Relaxed structures from a DFT study of Pd on Al's site at the 1/2⟨110⟩ 60° dislocation in Al (Fm-3m)

They can include metastable forms and reference structures, such as a clean host or a free molecule. Learned potentials proposed many of the starting structures, and made any amorphous part.

The defect in the dipole's cell (Al629Pd), relaxed in PBEsol with the first 423 atoms held:
630
Lattice="43.3893 0 -0.7098 1.2841 27.7781 0.7352 0 0 8.5178" pbc="T T T"
Al 42.283 10.453 -0.291
Al 39.009 12.646 -0.262
Al 27.617 3.15 -0.191
Al 22.583 3.271 -0.233
Al 24.313 5.518 -0.17
Al 40.767 8.048 -0.192
Al 37.442 10.248 -0.186
Al 36.067 0.99 -0.058
Al 32.639 3.179 -0.118
Al 37.671 3.33 -0.068
Al 29.294 5.449 -0.14
Al 34.268 5.519 -0.109
Al 39.254 5.678 -0.104
Al 26.018 7.792 -0.125
Al 30.944 7.769 -0.119
Al 21.109 7.94 -0.125
Al 35.867 7.873 -0.133
Al 41.154 1.187 -0.003
Al 42.734 3.523 -0.03
Al 2.209 8.272 0.344
Al 3.698 10.674 0.251
Al 0.896 5.864 0.652
Al 2.873 1.386 0.794
Al 4.491 3.717 0.83
Al 39.265 24.295 0.781
Al 44.328 24.488 0.819
Al 40.845 26.63 0.753
Al 41.233 19.77 0.943
Al 42.745 22.14 0.854
Al 8.019 1.49 0.991
Al 42.991 15.171 1.014
Al 39.718 17.365 1.043
Al 18.273 1.177 1.109
Al 13.153 1.408 1.09
Al 9.747 3.768 1.118
Al 6.125 5.994 1.135
Al 41.42 12.756 1.096
Al 38.171 14.949 1.142
Al 25.104 3.194 1.203
Al 20.053 3.373 1.179
Al 14.944 3.61 1.175
Al 21.814 5.596 1.242
Al 43.195 8.152 1.166
Al 39.868 10.345 1.187
Al 36.594 12.546 1.214
Al 33.527 0.907 1.316
Al 30.129 3.143 1.265
Al 35.153 3.246 1.332
Al 26.805 5.466 1.262
Al 31.78 5.468 1.298
Al 36.758 5.592 1.316
Al 16.768 5.804 1.251
Al 41.759 5.77 1.322
Al 11.492 6.012 1.274
Al 28.48 7.762 1.299
Al 33.406 7.808 1.298
Al 23.559 7.853 1.292
Al 18.676 8.045 1.302
Al 38.322 7.954 1.264
Al 13.914 8.303 1.338
Al 35.008 10.167 1.269
Al 38.609 1.086 1.392
Al 40.196 3.424 1.367
Al 9.278 8.399 1.398
Al 15.6 10.571 1.396
Al 17.28 12.84 1.433
Al 10.841 10.766 1.463
Al 12.485 13.056 1.479
Al 14.131 15.335 1.505
Al 9.285 15.421 1.545
Al 15.8 17.611 1.541
Al 2.543 26.828 1.519
Al 4.59 8.361 1.597
Al 6.091 10.733 1.584
Al 7.673 13.087 1.55
Al 4.438 15.35 1.617
Al 1.169 17.57 1.647
Al 6.042 17.709 1.586
Al 10.927 17.733 1.557
Al 2.744 19.945 1.594
Al 12.593 20.028 1.586
Al 7.667 20.05 1.58
Al 4.342 22.299 1.57
Al 14.298 22.302 1.631
Al 9.317 22.37 1.6
Al 5.97 24.639 1.578
Al 7.621 26.969 1.622
Al 2.851 12.971 1.67
Al 16.026 24.549 1.694
Al 10.992 24.67 1.651
Al 12.698 26.944 1.728
Al 1.298 10.569 1.763
Al 17.784 26.762 1.766
Al 1.9 3.621 2.147
Al 38.295 26.529 2.14
Al 0.314 1.288 2.159
Al 3.465 5.945 2.217
Al 41.802 24.394 2.223
Al 43.389 26.731 2.198
Al 5.437 1.463 2.298
Al 43.678 19.864 2.326
Al 40.24 22.048 2.268
Al 7.12 3.751 2.441
Al 43.83 12.869 2.449
Al 42.132 17.473 2.403
Al 38.805 19.665 2.425
Al 15.714 1.298 2.523
Al 10.59 1.477 2.476
Al 42.283 10.453 2.548
Al 40.58 15.061 2.495
Al 27.617 3.15 2.649
Al 22.583 3.271 2.606
Al 17.508 3.488 2.596
Al 12.357 3.721 2.583
Al 40.767 8.048 2.648
Al 39.009 12.646 2.577
Al 32.639 3.179 2.722
Al 29.294 5.449 2.7
Al 24.312 5.518 2.669
Al 34.268 5.519 2.73
Al 19.304 5.694 2.663
Al 39.254 5.678 2.736
Al 14.176 5.92 2.684
Al 8.78 6.023 2.666
Al 26.018 7.792 2.714
Al 30.943 7.769 2.72
Al 21.109 7.94 2.714
Al 35.867 7.873 2.706
Al 16.274 8.166 2.736
Al 37.442 10.248 2.653
Al 36.067 0.99 2.781
Al 41.154 1.187 2.837
Al 37.671 3.33 2.771
Al 42.734 3.523 2.809
Al 11.592 8.408 2.785
Al 17.988 10.436 2.791
Al 13.221 10.698 2.846
Al 6.946 8.365 2.88
Al 8.466 10.761 2.934
Al 14.886 12.964 2.875
Al 10.078 13.096 2.929
Al 11.711 15.399 2.942
Al 5.264 13.044 3.023
Al 6.861 15.402 2.995
Al 3.602 17.651 3.031
Al 8.484 17.739 2.988
Al 13.367 17.689 2.969
Al 5.204 20.01 3.003
Al 15.051 19.967 3.008
Al 10.131 20.057 3.002
Al 1.852 22.226 2.984
Al 6.83 22.35 3.002
Al 11.806 22.353 3.037
Al 3.457 24.572 2.968
Al 8.481 24.676 3.034
Al 5.082 26.911 2.983
Al 3.698 10.674 3.091
Al 2.017 15.271 3.087
Al 13.506 24.626 3.097
Al 10.161 26.978 3.105
Al 2.209 8.272 3.184
Al 15.237 26.868 3.173
Al 0.896 5.864 3.491
Al 2.873 1.386 3.633
Al 39.265 24.295 3.62
Al 40.845 26.63 3.592
Al 4.491 3.717 3.669
Al 42.745 22.14 3.694
Al 44.328 24.488 3.658
Al 8.019 1.49 3.83
Al 41.233 19.77 3.782
Al 18.273 1.177 3.948
Al 13.153 1.408 3.929
Al 41.42 12.756 3.935
Al 42.991 15.171 3.853
Al 39.718 17.365 3.882
Al 25.104 3.194 4.042
Al 20.053 3.373 4.018
Al 14.944 3.61 4.014
Al 9.747 3.768 3.958
Al 6.125 5.994 3.974
Al 43.195 8.152 4.005
Al 39.868 10.345 4.027
Al 38.171 14.949 3.981
Al 30.129 3.143 4.105
Al 26.805 5.466 4.102
Al 31.78 5.468 4.137
Al 21.814 5.596 4.082
Al 16.768 5.804 4.09
Al 11.492 6.012 4.114
Al 28.48 7.762 4.138
Al 33.406 7.808 4.137
Al 23.559 7.853 4.131
Al 18.676 8.045 4.142
Al 38.322 7.954 4.104
Al 35.008 10.167 4.108
Al 36.594 12.546 4.053
Al 33.527 0.907 4.155
Al 38.609 1.086 4.231
Al 35.153 3.246 4.171
Al 40.196 3.424 4.206
Al 36.758 5.592 4.155
Al 41.759 5.77 4.161
Al 13.914 8.303 4.177
Al 9.278 8.399 4.238
Al 15.6 10.571 4.235
Al 10.841 10.766 4.302
Al 17.28 12.84 4.272
Al 12.485 13.056 4.318
Al 14.131 15.335 4.344
Al 4.59 8.361 4.436
Al 6.091 10.733 4.423
Al 7.673 13.087 4.389
Al 9.285 15.421 4.384
Al 15.8 17.611 4.38
Al 6.042 17.709 4.425
Al 10.927 17.733 4.397
Al 2.744 19.945 4.433
Al 12.593 20.028 4.425
Al 7.667 20.05 4.419
Al 4.342 22.299 4.409
Al 9.317 22.37 4.44
Al 5.97 24.639 4.417
Al 2.543 26.828 4.358
Al 2.851 12.971 4.509
Al 4.438 15.35 4.456
Al 1.169 17.57 4.487
Al 14.298 22.302 4.47
Al 16.026 24.549 4.533
Al 10.992 24.67 4.49
Al 7.621 26.969 4.461
Al 1.298 10.569 4.602
Al 17.784 26.762 4.605
Al 12.698 26.944 4.567
Al 0.314 1.288 4.998
Al 1.9 3.621 4.986
Al 38.295 26.529 4.98
Al 43.389 26.731 5.037
Al 5.437 1.463 5.137
Al 3.465 5.945 5.056
Al 40.24 22.048 5.107
Al 41.802 24.394 5.062
Al 42.132 17.473 5.243
Al 43.678 19.864 5.165
Al 10.59 1.477 5.316
Al 7.12 3.751 5.281
Al 43.83 12.869 5.289
Al 40.58 15.061 5.334
Al 38.805 19.665 5.265
Al 15.714 1.298 5.362
Al 22.583 3.271 5.445
Al 17.508 3.488 5.436
Al 12.357 3.721 5.422
Al 42.283 10.453 5.387
Al 39.009 12.646 5.417
Al 27.617 3.15 5.488
Al 29.294 5.449 5.539
Al 24.312 5.518 5.508
Al 19.304 5.694 5.502
Al 14.176 5.92 5.523
Al 8.78 6.023 5.506
Al 35.867 7.873 5.545
Al 40.767 8.048 5.487
Al 37.442 10.248 5.493
Al 36.067 0.99 5.62
Al 32.639 3.179 5.561
Al 37.671 3.33 5.61
Al 42.734 3.523 5.648
Al 34.268 5.519 5.57
Al 39.254 5.678 5.575
Al 26.018 7.792 5.553
Al 30.944 7.769 5.56
Al 21.109 7.94 5.553
Al 16.274 8.166 5.576
Al 11.592 8.408 5.624
Al 17.988 10.436 5.63
Al 41.154 1.187 5.676
Al 6.946 8.365 5.72
Al 13.221 10.698 5.685
Al 14.886 12.964 5.714
Al 8.466 10.761 5.773
Al 10.078 13.096 5.768
Al 6.861 15.402 5.835
Al 11.711 15.399 5.781
Al 8.484 17.739 5.827
Al 13.367 17.689 5.809
Al 5.204 20.01 5.842
Al 15.051 19.967 5.847
Al 10.131 20.057 5.841
Al 1.852 22.226 5.823
Al 6.83 22.35 5.841
Al 3.457 24.572 5.807
Al 5.082 26.911 5.823
Al 3.698 10.674 5.93
Al 5.264 13.044 5.863
Al 2.017 15.271 5.926
Al 3.602 17.651 5.871
Al 11.806 22.353 5.877
Al 13.506 24.626 5.936
Al 8.481 24.676 5.873
Al 10.161 26.978 5.945
Al 2.209 8.272 6.023
Al 15.237 26.868 6.012
Al 0.896 5.864 6.33
Al 40.845 26.63 6.432
Al 2.873 1.386 6.472
Al 4.491 3.717 6.508
Al 42.745 22.14 6.533
Al 39.265 24.295 6.459
Al 44.328 24.488 6.497
Al 41.233 19.77 6.622
Al 8.019 1.49 6.669
Al 42.991 15.171 6.692
Al 39.718 17.365 6.722
Al 18.273 1.177 6.787
Al 13.153 1.408 6.769
Al 9.747 3.768 6.797
Al 6.125 5.994 6.814
Al 43.195 8.152 6.845
Al 41.42 12.756 6.775
Al 38.171 14.949 6.82
Al 30.129 3.143 6.944
Al 25.104 3.194 6.882
Al 20.053 3.373 6.858
Al 14.944 3.61 6.853
Al 26.805 5.466 6.941
Al 21.814 5.596 6.921
Al 16.768 5.804 6.929
Al 38.322 7.954 6.943
Al 35.008 10.167 6.948
Al 39.868 10.345 6.866
Al 36.594 12.546 6.893
Al 33.527 0.907 6.995
Al 35.153 3.246 7.01
Al 40.196 3.424 7.046
Al 31.78 5.468 6.976
Al 36.758 5.592 6.995
Al 41.759 5.77 7
Al 11.493 6.012 6.953
Al 28.48 7.762 6.977
Al 33.406 7.808 6.976
Al 23.559 7.853 6.971
Al 18.676 8.045 6.981
Al 13.914 8.303 7.016
Al 38.609 1.086 7.071
Al 9.278 8.399 7.077
Al 15.6 10.571 7.074
Al 10.841 10.766 7.142
Al 17.28 12.84 7.112
Al 7.673 13.087 7.228
Al 12.485 13.056 7.157
Al 14.131 15.335 7.183
Al 9.285 15.421 7.223
Al 15.8 17.611 7.219
Al 10.927 17.733 7.236
Al 4.342 22.299 7.248
Al 2.543 26.828 7.197
Al 4.59 8.361 7.275
Al 6.091 10.733 7.262
Al 2.851 12.971 7.348
Al 4.438 15.35 7.295
Al 1.169 17.57 7.326
Al 6.042 17.709 7.265
Al 2.744 19.945 7.273
Al 12.593 20.028 7.264
Al 7.667 20.05 7.258
Al 14.298 22.302 7.31
Al 9.317 22.37 7.279
Al 5.97 24.639 7.256
Al 10.992 24.67 7.33
Al 7.621 26.969 7.301
Al 1.298 10.569 7.442
Al 16.026 24.549 7.372
Al 17.784 26.762 7.445
Al 12.698 26.944 7.406
Al 0.314 1.288 7.838
Al 1.9 3.621 7.826
Al 38.295 26.529 7.819
Al 3.465 5.945 7.895
Al 40.24 22.048 7.947
Al 41.802 24.394 7.901
Al 43.389 26.731 7.876
Al 5.437 1.463 7.977
Al 43.678 19.864 8.005
Al 7.12 3.751 8.12
Al 43.83 12.869 8.128
Al 42.132 17.473 8.082
Al 38.805 19.665 8.104
Al 15.714 1.298 8.202
Al 10.59 1.477 8.155
Al 40.58 15.061 8.174
Al 17.508 3.488 8.275
Al 12.357 3.721 8.262
Al 19.304 5.694 8.341
Al 8.78 6.023 8.345
Al 14.176 5.92 8.362
Al 16.274 8.166 8.415
Al 11.592 8.408 8.464
Al 17.988 10.436 8.47
Al 13.221 10.698 8.524
Al 6.946 8.365 8.559
Al 8.466 10.761 8.613
Al 14.886 12.964 8.553
Al 10.078 13.096 8.607
Al 11.711 15.399 8.621
Al 13.367 17.689 8.648
Al 3.457 24.572 8.647
Al 5.264 13.044 8.702
Al 6.861 15.402 8.674
Al 3.602 17.651 8.71
Al 8.484 17.739 8.667
Al 5.204 20.01 8.681
Al 15.051 19.967 8.687
Al 10.131 20.057 8.68
Al 1.852 22.226 8.663
Al 6.83 22.35 8.681
Al 11.806 22.353 8.716
Al 8.481 24.676 8.713
Al 5.082 26.911 8.662
Al 2.017 15.271 8.766
Al 13.506 24.626 8.776
Al 10.161 26.978 8.784
Al 15.237 26.868 8.852
Al 25.914 0.874 -0.265
Al 20.827 1.059 -0.305
Al 30.983 0.848 -0.158
Al 34.174 12.468 -0.157
Al 27.683 10.084 -0.099
Al 32.569 10.109 -0.125
Al 22.812 10.214 -0.081
Al 29.326 12.394 -0.087
Al 30.946 14.728 -0.091
Al 24.485 12.489 -0.045
Al 26.134 14.785 -0.022
Al 27.084 21.715 0.15
Al 28.838 24.022 0.335
Al 23.655 24.219 0.292
Al 32.491 21.826 0.354
Al 25.463 26.402 0.373
Al 30.576 26.317 0.478
Al 34.114 24.103 0.641
Al 35.736 26.433 0.669
Al 37.713 21.955 0.811
Al 23.378 0.948 1.129
Al 36.398 19.548 1.115
Al 28.446 0.837 1.198
Al 34.912 17.148 1.21
Al 25.243 10.131 1.331
Al 30.127 10.081 1.312
Al 31.749 12.417 1.305
Al 33.35 14.775 1.275
Al 30.136 17.072 1.344
Al 20.392 10.316 1.353
Al 26.901 12.418 1.353
Al 22.073 12.591 1.392
Al 28.54 14.716 1.365
Al 23.728 14.86 1.426
Al 31.645 19.452 1.411
Al 18.942 15.116 1.469
Al 25.387 17.112 1.465
Al 20.631 17.394 1.508
Al 27.027 19.358 1.498
Al 22.364 19.669 1.557
Al 17.507 19.88 1.586
Al 29.801 21.777 1.627
Al 24.437 21.893 1.608
Al 19.3 22.126 1.641
Al 26.253 24.077 1.722
Al 21.098 24.338 1.705
Al 28.016 26.333 1.826
Al 22.897 26.525 1.779
Al 31.475 24.055 1.875
Al 33.164 26.353 2.01
Al 35.144 21.874 2.093
Al 36.708 24.198 2.155
Al 20.827 1.06 2.534
Al 37.312 17.25 2.537
Al 25.912 0.869 2.574
Al 35.761 14.848 2.628
Al 30.985 0.847 2.681
Al 27.684 10.088 2.742
Al 32.569 10.109 2.714
Al 34.175 12.469 2.681
Al 30.941 14.738 2.747
Al 32.514 17.085 2.71
Al 34.008 19.458 2.699
Al 22.811 10.211 2.76
Al 29.326 12.398 2.752
Al 24.482 12.487 2.794
Al 19.674 12.712 2.831
Al 26.133 14.758 2.822
Al 27.775 17.04 2.832
Al 21.336 14.991 2.869
Al 16.544 15.237 2.908
Al 23.015 17.264 2.907
Al 18.226 17.511 2.948
Al 29.316 19.411 2.901
Al 24.728 19.523 2.963
Al 19.95 19.779 2.997
Al 27.092 21.752 3.022
Al 21.839 22.023 3.052
Al 16.794 22.224 3.058
Al 23.665 24.209 3.126
Al 18.555 24.449 3.122
Al 32.479 21.822 3.19
Al 28.838 24.027 3.175
Al 25.463 26.397 3.216
Al 20.336 26.647 3.192
Al 30.579 26.314 3.317
Al 34.114 24.1 3.48
Al 35.732 26.431 3.507
Al 37.714 21.953 3.649
Al 28.446 0.836 4.037
Al 23.377 0.947 3.969
Al 34.912 17.146 4.045
Al 36.398 19.546 3.954
Al 31.75 12.418 4.141
Al 33.349 14.775 4.115
Al 25.243 10.13 4.17
Al 30.126 10.079 4.151
Al 20.391 10.316 4.192
Al 26.902 12.415 4.197
Al 22.072 12.59 4.233
Al 28.541 14.711 4.21
Al 30.136 17.066 4.21
Al 23.727 14.859 4.267
Al 18.943 15.116 4.308
Al 25.391 17.11 4.285
Al 31.651 19.449 4.26
Al 20.631 17.395 4.352
Al 27.027 19.364 4.361
Al 22.36 19.67 4.411
Al 17.507 19.881 4.425
Al 29.795 21.777 4.473
Al 24.424 21.9 4.462
Al 19.302 22.126 4.476
Al 21.096 24.34 4.542
Al 26.257 24.068 4.571
Al 22.898 26.526 4.614
Al 31.47 24.047 4.717
Al 28.016 26.329 4.667
Al 33.162 26.351 4.848
Al 35.15 21.873 4.929
Al 36.712 24.198 4.994
Al 25.914 0.872 5.415
Al 20.828 1.06 5.373
Al 37.313 17.25 5.376
Al 30.981 0.844 5.519
Al 34.174 12.468 5.521
Al 35.762 14.849 5.468
Al 34.018 19.454 5.538
Al 27.683 10.084 5.582
Al 32.57 10.109 5.553
Al 22.813 10.213 5.599
Al 29.326 12.392 5.594
Al 24.486 12.486 5.634
Al 30.945 14.727 5.589
Al 32.525 17.082 5.551
Al 19.675 12.715 5.671
Al 26.133 14.776 5.664
Al 21.338 14.996 5.709
Al 16.542 15.235 5.746
Al 27.779 17.055 5.688
Al 23.038 17.277 5.746
Al 18.223 17.509 5.788
Al 29.298 19.438 5.776
Al 24.756 19.56 5.829
Al 19.945 19.778 5.839
Al 27.075 21.706 5.895
Al 21.816 22.031 5.889
Al 16.794 22.224 5.897
Al 32.518 21.824 6.025
Al 28.826 24.01 6.019
Al 23.651 24.225 5.961
Al 18.554 24.449 5.961
Al 20.335 26.648 6.031
Al 25.466 26.397 6.057
Al 30.571 26.312 6.153
Al 34.125 24.107 6.317
Al 35.739 26.435 6.346
Al 37.715 21.955 6.49
Al 23.376 0.95 6.809
Al 36.401 19.548 6.793
Al 28.443 0.835 6.878
Al 34.914 17.146 6.888
Al 25.244 10.13 7.008
Al 30.128 10.077 6.99
Al 20.392 10.318 7.032
Al 26.901 12.426 7.035
Al 31.751 12.417 6.982
Al 33.353 14.773 6.955
Al 30.167 17.043 7.037
Al 22.075 12.596 7.072
Al 28.537 14.73 7.051
Al 23.731 14.865 7.104
Al 18.943 15.119 7.147
Al 25.407 17.153 7.132
Al 31.646 19.45 7.094
Al 20.641 17.396 7.189
Pd 27.03 19.322 7.165
Al 22.371 19.675 7.243
Al 17.504 19.881 7.265
Al 29.913 21.822 7.315
Al 24.348 21.931 7.301
Al 19.3 22.127 7.318
Al 26.251 24.045 7.401
Al 21.091 24.344 7.382
Al 28.011 26.323 7.505
Al 22.896 26.526 7.455
Al 31.511 24.081 7.557
Al 33.176 26.362 7.688
Al 35.142 21.874 7.77
Al 36.707 24.198 7.834
Al 37.313 17.25 8.215
Al 35.763 14.849 8.309
Al 32.527 17.082 8.391
Al 34.012 19.459 8.377
Al 19.675 12.715 8.51
Al 21.337 14.996 8.546
Al 27.776 17.071 8.495
Al 29.291 19.454 8.542
Al 16.542 15.235 8.586
Al 23.036 17.276 8.583
Al 18.223 17.508 8.625
Al 24.763 19.546 8.607
Al 19.946 19.777 8.675
Al 21.817 22.029 8.734
Al 16.794 22.223 8.737
Al 18.554 24.448 8.801
Al 20.335 26.647 8.871
